Q: What does ωB97M-V/SMD//B3LYP-D4 give for the aqueous cleavage of the Ge-O bond of Ge(OH)3-OSiH3 (a cluster model of SiGe's oxide) by oxalic acid (3 further explicit waters, etchant at 1 mol/L, associative path) (remark: this method missed its lab check)?
A: The Gibbs energy of the product complex relative to the separated reactants (25 °C) is 20.6 kJ/mol.

Task: estimate the ωB97M-V/SMD//B3LYP-D4 result for the aqueous-phase Si–N bond cleavage of Si(OSiH3)(NH2)2–NHSiH3 (silicon oxynitride cluster) by F⁻ in the presence of NH4⁺ (3 further explicit waters, etchant at 1 mol/L, its parts already together, associative path) (remark: this method missed its lab check).
Answer: Gibbs energy of the product complex relative to the separated reactants (25 °C) -41.2 kJ/mol

Q: What does r²SCAN-D4/SMD//B3LYP-D4 give for water attack on the Si-O bond of Si(CH2NH2)(OH)2-OSiH3 that cleaves it with H3PO4 assistance, in aqueous solution (cluster model of a low-k dielectric or silane monolayer) (3 further explicit waters, etchant at 1 mol/L, associative path) (remark: this method missed its lab check)?
A: The Gibbs energy of the product complex relative to the separated reactants (25 °C) is -21.9 kJ/mol.

Q: What does r²SCAN-D4/SMD//B3LYP-D4 give for the aqueous cleavage of the Mo-O bond of MoO2(OH)-OMoO2OH (a cluster model of MoO3) by H3PO4 (2 further explicit waters, etchant at 1 mol/L, a path on which the metal first binds the new group) (remark: this method missed its lab check; includes the metal's uptake of water; the metal may hold too few waters; forms with a further bridge, which can be much lower, were left out)?
A: The Gibbs energy of the product complex relative to the separated reactants (25 °C) is -5.9 kJ/mol.

Task: estimate the ωB97M-V/C-PCM//B3LYP-D4 result for hydrolysis of the Si–O bond in the SiO2 cluster model Si(OH)2F-OSiH3 by H2O in aqueous solution (2 further explicit waters, in pure water, associative path) (remark: this method missed its lab check).
Answer: Gibbs energy of the product complex relative to the separated reactants (25 °C) 26.6 kJ/mol

Task: estimate the ωB97M-V/C-PCM//B3LYP-D4 result for the aqueous cleavage of the Si-C bond of SiF3-CH2NH2 (a cluster model of a low-k film, as made or after a plasma) by HF (3 further explicit waters, etchant at 1 mol/L, associative path) (remark: this method missed its lab check).
Answer: Gibbs energy of the product complex relative to the separated reactants (25 °C) -175.2 kJ/mol

Task: estimate the r²SCAN-D4/SMD//B3LYP-D4 result for the splitting of Zr(OH)3-OZr(OH)3 (model cluster for ZrO2) at its Zr–O bond by the HF2⁻ anion together with the NH4⁺ cation in aqueous medium (3 further explicit waters, etchant at 1 mol/L, its parts already together, a path on which the metal first binds the new group) (remark: this method missed its lab check; includes the metal's uptake of water; the metal may hold too few waters; forms with a further bridge, which can be much lower, were left out).
Answer: Gibbs energy of the product complex relative to the separated reactants (25 °C) -125.9 kJ/mol

Q: What does r²SCAN-D4/SMD//B3LYP-D4 give for the aqueous cleavage of the Si-O bond of Si(C3H7)(OH)2-OSiH3 (a cluster model of a low-k film or a silane's monolayer) by water (helped by H3PO4) (3 further explicit waters, etchant at 1 mol/L, associative path) (remark: this method missed its lab check)?
A: The Gibbs energy of the product complex relative to the separated reactants (25 °C) is 21.5 kJ/mol.

Task: estimate the LC-ωPBE-D3(BJ)/SMD//B3LYP-D4 result for the reaction of H3PO4 with TaO(OH)2–OTaO(OH)2 (model compound for Ta2O5) that cleaves the Ta–O linkage in aqueous solution (2 further explicit waters, etchant at 1 mol/L, a path on which the metal first binds the new group) (remark: this method missed its lab check; includes the metal's uptake of water; the metal may hold too few waters; forms with a further bridge, which can be much lower, were left out).
Answer: Gibbs energy of the product complex relative to the separated reactants (25 °C) -70.5 kJ/mol

Task: estimate the ωB97M-V/SMD//B3LYP-D4 result for Si-Si bond breaking in SiF2-Si by F⁻/NH4⁺ in water, edge site, ten-atom Si cage with H termination, (100)-face cluster model (3 further explicit waters, etchant at 1 mol/L, its parts already together, associative path) (remark: this method missed its lab check).
Answer: Gibbs energy of the product complex relative to the separated reactants (25 °C) -112.3 kJ/mol

Q: What does LC-ωPBE-D3(BJ)/SMD//B3LYP-D4 give for the aqueous cleavage of the Sc-O bond of Sc(OH)2(H2O)-OSi(OH)3 (a cluster model of a silicate of Sc) by F⁻ (3 further explicit waters, etchant at 1 mol/L, a path on which the metal first binds the new group) (remark: this method missed its lab check; includes the metal's uptake of water; the metal may hold too few waters; forms with a further bridge, which can be much lower, were left out)?
A: The Gibbs energy of the product complex relative to the separated reactants (25 °C) is -35.8 kJ/mol.

Task: estimate the PBE0-D3(BJ)/SMD//B3LYP-D4 result for the aqueous cleavage of the Ga-N bond of Ga(OH)2(H2O)-NHGa(OH)2(H2O) (a cluster model of GaN) by HF2⁻ (3 further explicit waters, etchant at 1 mol/L, a path on which the metal first binds the new group) (remark: this method missed its lab check; includes the metal's uptake of water; the metal may hold too few waters; forms with a further bridge, which can be much lower, were left out).
Answer: Gibbs energy of the product complex relative to the separated reactants (25 °C) -49.8 kJ/mol